Computed values

## C₁₇H₁₄FIO₂S (#2)
r2SCAN+rVV10 results
m_h* (6° from a): 3.5 m_e
m* of holes at 9° from the c-axis: 20 m_e

## FeSnSbO₆ (#163)
r2SCAN+U results
effective mass of holes in the a–b plane: 4.5 m_e
hole eff. mass (c direction): 1.7 m_e

## FePdSbO₆ (#163)
r2SCAN+U results
effective mass of holes in the a–b plane: 2.8 m_e
hole eff. mass (c direction): 2.1 m_e

## Cs₃InBi₂ (#72)
r2SCAN+rVV10 results
effective mass of holes in the a direction: 1.1 m_e
hole eff. mass (c direction): 1.2 m_e
m_h* (∥ b): 4.8 m_e

## K₂CdPb (#63)
r2SCAN results
effective mass of holes in the a direction: 0.35 m_e
hole eff. mass (c direction): 0.81 m_e
m_h* (∥ b): 2.3 m_e

## KSH (#11)
r2SCAN results
m_h* (∥ b): 1.7 m_e
effective hole mass 14° away from the [101] direction: 2.2 m_e
effective hole mass 9° away from the [101̄] direction: 2.3 m_e

## MgFeSnF6 (C2)
r2SCAN+U results
effective hole mass 8° away from the [101̄] direction: 16 m_e
m_h* (∥ b): 34 m_e

## K₂TeClF₅ (#14)
r2SCAN results
effective mass of holes along c*: 21 m_e

## Li₄GdOsO₆ (#5)
r2SCAN results
m_h* (7° from a): 13 m_e
m_h* (∥ b): 15 m_e
valence-band hole effective mass at an angle of 7° to the reciprocal axis c*: 38 m_e

## Ni₂IBr₃ (#164)
r2SCAN+U+rVV10 results
effective mass of holes in the a–b plane: 1.0 m_e

## kröhnkite-type Na₂Mn(SO₄)₂·2H₂O
r2SCAN+U results
m_h* (∥ b): 17 m_e
effective mass of holes in the a direction: 24 m_e

## La5O2NS4 (C2/m)
r2SCAN results
m_h* (∥ b): 0.84 m_e
effective mass of holes in the a direction: 20 m_e